AuAg<sub>2</sub>Pd (P-6m2, no. 187) by GGA-PBEsol -> ρ<sub>0</sub> × λ (∥ c) 13.12 10⁻¹⁶ Ω m², polycrystalline Poisson's ratio ν (Hill average) 0.373, longitudinal acoustic velocity (polycrystalline average) 3.948 km s⁻¹, polycrystalline transverse sound velocity 1.776 km s⁻¹, Debye characteristic temperature from elastic data 235.9 K
Hf<sub>2</sub>Si (I4/mcm, no. 140), with the lattice vectors of Ta<sub>2</sub>Si by GGA-PBEsol -> ρ<sub>0</sub> × λ (∥ c) 11.85 10⁻¹⁶ Ω m²
hexagonal close-packed Re, 2.5 GPa by GGA-PBEsol -> ρ<sub>0</sub> × λ (∥ c) 4.449 10⁻¹⁶ Ω m²
CuAl2-type Ta2Ni (I4/mcm), on the lattice of Ta2Si by GGA-PBEsol -> ρ<sub>0</sub> × λ (∥ c) 10.32 10⁻¹⁶ Ω m²
Pd<sub>2</sub>AuInSn (P3m1, no. 156) by r²SCAN -> ρ<sub>0</sub> × λ (∥ c) 14.11 10⁻¹⁶ Ω m²
rock-salt ScAs, biaxial ε<sub>∥</sub> = -1.2%, (001) plane by GGA-PBEsol -> ρ<sub>0</sub> × λ (∥ c) 36.37 10⁻¹⁶ Ω m², strain energy 4.410 meV atom⁻¹, mean in-plane stress σ<sub>∥</sub> (positive = tensile) -3.057 GPa
rutile IrO<sub>2</sub> by GGA-PBEsol -> ρ<sub>0</sub> × λ (∥ c) 15.36 10⁻¹⁶ Ω m²
hexagonal TiB<sub>2</sub>, biaxial ε<sub>∥</sub> = -1.5%, (0001) plane by GGA-PBEsol -> ρ<sub>0</sub> × λ (∥ c) 26.80 10⁻¹⁶ Ω m², strain energy 8.369 meV atom⁻¹, mean in-plane stress σ<sub>∥</sub> (positive = tensile) -11.04 GPa
CuAl2-type AgIn<sub>2</sub>, biaxial ε<sub>∥</sub> = -0.5%, (001) plane by GGA-PBEsol -> ρ<sub>0</sub> × λ (∥ c) 9.808 10⁻¹⁶ Ω m², mean in-plane stress σ<sub>∥</sub> (positive = tensile) -0.687 GPa
LaRuSi<sub>3</sub> (I4mm, no. 107) by GGA-PBEsol -> ρ<sub>0</sub> × λ (∥ c) 12.21 10⁻¹⁶ Ω m²
rutile RhO<sub>2</sub> by r²SCAN -> ρ<sub>0</sub> × λ (∥ c) 12.59 10⁻¹⁶ Ω m²
ZrNb<sub>2</sub>C<sub>3</sub> (P-3m1, no. 164), with the lattice vectors of TaNb<sub>2</sub>C<sub>3</sub> by r²SCAN -> ρ<sub>0</sub> × λ (∥ c) 12.18 10⁻¹⁶ Ω m²